[rev-vdW-DF2] the reaction SiClI2* → SiI2* + Cl* on Si-terminated PtSi(011) (axes b < a < c) (remark: this method missed its lab check; a bond is so stretched that an adsorbate may be little more than its pieces; an earlier saddle may be higher; further bonds break past the saddle): activation barrier from the adsorbed reactant = 0.04 eV
[rev-vdW-DF2] the reaction cyclo[CCHCHCHCHCH]* → cyclo[CCCHCHCHCH]* + H* on Mo/Si-terminated tetragonal MoSi2(110) (remark: this method missed its lab check): activation barrier from the adsorbed reactant = 0.34 eV
[rev-vdW-DF2] reaction Rh(acac)(CO)* → Rh(CO)* + acac* on Si-terminated MnP-type RhSi(011) (axes b < a < c), acac: acetylacetonate (remark: this method missed its lab check): activation barrier from the adsorbed reactant = 1.03 eV
[r2SCAN+rVV10//rev-vdW-DF2] the reaction RuO(cymene)* → Ru(cymene)* + O* on Ru(10-15), cymene: p-cymene (remark: the same calculation in rev-vdW-DF2 missed its lab check; a bond is so stretched that an adsorbate may be little more than its pieces; the barrier may be far too high, as the path may not begin at the reactant's lowest pose): activation barrier from the adsorbed reactant = 0.54 eV
[RPBE//rev-vdW-DF2] elementary step SiCl₃CH₃* + * → SiCl₂CH₃* + Cl* on W(110) (remark: the reactant is unbound in this method, so this means little): activation barrier from the adsorbed reactant = 0.43 eV
[rev-vdW-DF2] transfer of one CH₃CH(CH₂)CH₃ ligand from adsorbed Al(CH₃CH(CH₂)CH₃)I2 to the Al-terminated γ-TiAl(110) surface to leave adsorbed AlI₂ (remark: this method missed its lab check; only an estimate, as no saddle converged): activation barrier from the adsorbed reactant = 0.25 eV, energy of the transition state relative to the gas-phase reactant = -1.73 eV
[optB88-vdW//rev-vdW-DF2] elementary step MoF₂* + * → MoF* + F* on Mo(321) (remark: the same calculation in rev-vdW-DF2 missed its lab check): activation barrier from the adsorbed reactant = 0.03 eV
[optB88-vdW//rev-vdW-DF2] elementary step CH₂CHCCH* + * → CHCHCCH* + H* on Ir(211) (remark: the same calculation in rev-vdW-DF2 missed its lab check): activation barrier from the adsorbed reactant = 0.74 eV, energy of the transition state relative to the gas-phase reactant = -3.22 eV